Calculated properties

Q: What does PET-OMAD-S (machine-learned potential) give for intermetallic MgZrPtPd (No. 216)?
A: The polycrystalline longitudinal elastic wave velocity v_l is 4.322 km/s, the transverse acoustic velocity v_T in polycrystalline form is 1.924 km/s and the θ_D^el is 251.9 K.

Task: estimate the SevenNet-0 (machine-learned potential) result for Ga₄B₂N₄AsP (No. 8).
Answer: polycrystalline longitudinal elastic wave velocity v_l 5.272 km/s, transverse acoustic velocity v_T in polycrystalline form 2.391 km/s and θ_D^el 348.1 K

Q: What does HSE12s give for Zr₆RuTeSe (No. 174)?
A: The polycrystalline longitudinal elastic wave velocity v_l is 5.331 km/s, the transverse acoustic velocity v_T in polycrystalline form is 2.951 km/s and the θ_D^el is 357.6 K.

Q: What does SevenNet-0+D3(BJ) (machine-learned potential) give for Ga4AlBAs4Sb2 (Cm)?
A: The polycrystalline longitudinal elastic wave velocity v_l is 4.318 km/s, the transverse acoustic velocity v_T in polycrystalline form is 2.098 km/s and the θ_D^el is 248.6 K.

Q: What does DFT-PBEsol give for Cs₂GeBr₃Cl₂I (No. 8)?
A: The polycrystalline longitudinal elastic wave velocity v_l is 2.133 km/s, the transverse acoustic velocity v_T in polycrystalline form is 1.204 km/s and the θ_D^el is 123.1 K.

Q: What does PET-OMat-S (machine-learned potential) give for In₄AsNSb₂ (No. 6)?
A: The polycrystalline longitudinal elastic wave velocity v_l is 3.626 km/s, the transverse acoustic velocity v_T in polycrystalline form is 1.947 km/s and the θ_D^el is 211.4 K.

Task: estimate the DFT-PBEsol result for Sc2Co4MgZn (Amm2).
Answer: polycrystalline longitudinal elastic wave velocity v_l 5.781 km/s, transverse acoustic velocity v_T in polycrystalline form 3.098 km/s and θ_D^el 435.8 K

Q: What does DFT-PBEsol give for Ti₂MoWAg₆Al₆ (No. 69)?
A: The polycrystalline longitudinal elastic wave velocity v_l is 4.774 km/s, the transverse acoustic velocity v_T in polycrystalline form is 2.109 km/s and the θ_D^el is 281.8 K.

Task: estimate the DFT-PBEsol result for Sr3CaPt2Pd (R3m).
Answer: polycrystalline longitudinal elastic wave velocity v_l 3.276 km/s, transverse acoustic velocity v_T in polycrystalline form 1.708 km/s and θ_D^el 191.3 K

Task: estimate the DFT (LDA) result for intermetallic NbIrPb (No. 216).
Answer: polycrystalline longitudinal elastic wave velocity v_l 4.422 km/s, transverse acoustic velocity v_T in polycrystalline form 2.120 km/s and θ_D^el 260.6 K

Task: estimate the DFT-PBEsol result for Rh4Co (C2/m).
Answer: polycrystalline longitudinal elastic wave velocity v_l 6.415 km/s, transverse acoustic velocity v_T in polycrystalline form 3.678 km/s and θ_D^el 517.3 K

Q: What does DFT-PBEsol give for hafnium zirconium chromium nitride (HfZr₂Cr₂N₅) (No. 12)?
A: The polycrystalline longitudinal elastic wave velocity v_l is 7.167 km/s, the transverse acoustic velocity v_T in polycrystalline form is 4.089 km/s and the θ_D^el is 616.1 K.

Q: What does DFT-PBEsol give for Nb5MoC6 (P-62m)?
A: The polycrystalline longitudinal elastic wave velocity v_l is 7.690 km/s, the transverse acoustic velocity v_T in polycrystalline form is 3.977 km/s and the θ_D^el is 593.5 K.

Q: What does SOGGA give for Mg₂Cd₂Te₃S (No. 8)?
A: The polycrystalline longitudinal elastic wave velocity v_l is 3.608 km/s, the transverse acoustic velocity v_T in polycrystalline form is 1.680 km/s and the θ_D^el is 180.0 K.

Task: estimate the PET-OMat-S (machine-learned potential) result for Ni4AgS8 (F-43m).
Answer: polycrystalline longitudinal elastic wave velocity v_l 4.847 km/s, transverse acoustic velocity v_T in polycrystalline form 2.357 km/s and θ_D^el 302.8 K

Task: estimate the PET-OMat-S (machine-learned potential) result for intermetallic NbMnIrAl (No. 216).
Answer: polycrystalline longitudinal elastic wave velocity v_l 5.892 km/s, transverse acoustic velocity v_T in polycrystalline form 3.172 km/s and θ_D^el 433.6 K

Task: estimate the DFT-r2SCAN result for strontium manganese silicide (SrMn₂Si₂) (No. 69).
Answer: polycrystalline longitudinal elastic wave velocity v_l 5.773 km/s, transverse acoustic velocity v_T in polycrystalline form 3.622 km/s and θ_D^el 440.4 K

Q: What does DFT-PBEsol give for SrCa3Pd4Ag4 (Pmm2)?
A: The polycrystalline longitudinal elastic wave velocity v_l is 4.216 km/s, the transverse acoustic velocity v_T in polycrystalline form is 2.176 km/s and the θ_D^el is 267.5 K.

Task: estimate the DFT-PBEsol result for Zn₂CdIn₃P₃Se₃ (No. 8).
Answer: polycrystalline longitudinal elastic wave velocity v_l 4.411 km/s, transverse acoustic velocity v_T in polycrystalline form 2.314 km/s and θ_D^el 263.9 K

Q: What does MACE-MPA-0 (machine-learned potential) give for Sn₂GeSi₃N₈ (No. 9)?
A: The polycrystalline longitudinal elastic wave velocity v_l is 7.278 km/s, the transverse acoustic velocity v_T in polycrystalline form is 3.806 km/s and the θ_D^el is 539.1 K.

Task: estimate the DFT-PBEsol result for LiUFe4P4 (Cmmm).
Answer: polycrystalline longitudinal elastic wave velocity v_l 6.486 km/s, transverse acoustic velocity v_T in polycrystalline form 3.643 km/s and θ_D^el 517.4 K

Task: estimate the DFT-PBEsol result for ordered AlAs₀.₆Sb₀.₄ (No. 44).
Answer: polycrystalline longitudinal elastic wave velocity v_l 5.254 km/s, transverse acoustic velocity v_T in polycrystalline form 2.947 km/s and θ_D^el 332.6 K

Q: What does DFT-PBEsol give for Mg₂ZnCdS₃Se (No. 38)?
A: The polycrystalline longitudinal elastic wave velocity v_l is 4.856 km/s, the transverse acoustic velocity v_T in polycrystalline form is 2.333 km/s and the θ_D^el is 274.5 K.

Q: What does MACE-MPA-0 (machine-learned potential) give for intermetallic MoMnFeAl (No. 216)?
A: The polycrystalline longitudinal elastic wave velocity v_l is 6.262 km/s, the transverse acoustic velocity v_T in polycrystalline form is 3.221 km/s and the θ_D^el is 460.1 K.